crystal & symmetry & method & average volume per atom [Å^3/atom] \\
\hline
Ti$_{3}$Ni$_{3}$InGa$_{2}$ & Amm2, orthorhombic & r²SCAN & 14 \\